DFT results

formula	system	theory	remark	result
excess Ge atom in non-crystalline W$_{50}$Si$_{20}$N$_{30}$	seeded in the largest open-volume sites and relaxed, site-averaged	r²SCAN	this method missed its lab check; a learned potential made the glass; the glass settled further at some sites; some hops end in hardly any well; a lower path may be missing; other atoms move most in some hops; single hops understate the barrier to diffusion	min E$_{m}$ (single hop) 2.21 eV; dissolution energy at the saddle point of the lowest-barrier hop, relative to bulk Ge 2.86 eV
an extra Ge atom in amorphous Ta39Al14N47	relaxed from the largest voids, mean over sites	r²SCAN	this method missed its lab check; a learned potential made the glass; other atoms move most in some hops; some hops don't start from their lowest state; single hops understate the barrier to diffusion	min E$_{m}$ (single hop) 1.03 eV; dissolution energy at the saddle point of the lowest-barrier hop, relative to bulk Ge 3.39 eV
excess Pd atom in non-crystalline MoN	seeded in the largest open-volume sites and relaxed, site-averaged	RPBE on r2SCAN geometries	the same calculation in r2SCAN missed its lab check; a learned potential made the glass; some hops end in hardly any well; the glass settled further at some sites; single hops understate the barrier to diffusion	min E$_{m}$ (single hop) 1.09 eV
excess Re atom in non-crystalline W$_{4}$N	seeded in the largest open-volume sites and relaxed, site-averaged	PBEsol on r2SCAN geometries	the same calculation in r2SCAN missed its lab check; a learned potential made the glass; single hops understate the barrier to diffusion	min E$_{m}$ (single hop) 1.78 eV; dissolution energy at the saddle point of the lowest-barrier hop, relative to bulk Re 2.94 eV
an extra Si atom in amorphous Ru72B28	relaxed from the largest voids, mean over sites	RPBE on r2SCAN geometries	the same calculation in r2SCAN missed its lab check; a learned potential made the glass; single hops understate the barrier to diffusion	min E$_{m}$ (single hop) 1.12 eV
excess Zr atom in non-crystalline Ru$_{70}$Ta$_{30}$	seeded in the largest open-volume sites and relaxed, site-averaged	PBEsol on r2SCAN geometries	the same calculation in r2SCAN missed its lab check; a learned potential made the glass; single hops understate the barrier to diffusion	min E$_{m}$ (single hop) 2.06 eV
excess La atom in non-crystalline Ta$_{50}$C$_{25}$N$_{25}$	seeded in the largest open-volume sites and relaxed, site-averaged	PBEsol on r2SCAN geometries	the same calculation in r2SCAN missed its lab check; a learned potential made the glass; other atoms move most in some hops; single hops understate the barrier to diffusion	min E$_{m}$ (single hop) 2.71 eV; dissolution energy at the saddle point of the lowest-barrier hop, relative to bulk La 3.11 eV
excess Mg atom in non-crystalline W$_{36}$Si$_{14}$N$_{50}$	seeded in the largest open-volume sites and relaxed, site-averaged	RPBE on r2SCAN geometries	the same calculation in r2SCAN missed its lab check; a learned potential made the glass; other atoms move most in some hops; some hops don't start from their lowest state; single hops understate the barrier to diffusion	min E$_{m}$ (single hop) 1.07 eV; dissolution energy at the saddle point of the lowest-barrier hop, relative to bulk Mg -0.09 eV
excess Bi atom in non-crystalline Zr$_{41}$Si$_{11}$N$_{48}$	seeded in the largest open-volume sites and relaxed, site-averaged	RPBE on r2SCAN geometries	the same calculation in r2SCAN missed its lab check; a learned potential made the glass; single hops understate the barrier to diffusion	min E$_{m}$ (single hop) 1.16 eV; dissolution energy at the saddle point of the lowest-barrier hop, relative to bulk Bi 2.92 eV
excess Ge atom in non-crystalline TaB$_{2}$	seeded in the largest open-volume sites and relaxed, site-averaged	r²SCAN	this method missed its lab check; a learned potential made the glass; other atoms move most in some hops; single hops understate the barrier to diffusion	min E$_{m}$ (single hop) 2.44 eV; dissolution energy at the saddle point of the lowest-barrier hop, relative to bulk Ge 4.39 eV
excess Sn atom in non-crystalline Ru$_{70}$Ta$_{30}$	seeded in the largest open-volume sites and relaxed, site-averaged	r²SCAN	this method missed its lab check; a learned potential made the glass; single hops understate the barrier to diffusion	min E$_{m}$ (single hop) 1.78 eV
excess Pt atom in non-crystalline Pd$_{80}$Si$_{20}$	seeded in the largest open-volume sites and relaxed, site-averaged	RPBE on r2SCAN geometries	the same calculation in r2SCAN missed its lab check; a learned potential made the glass; some hops end in hardly any well; single hops understate the barrier to diffusion	min E$_{m}$ (single hop) 0.80 eV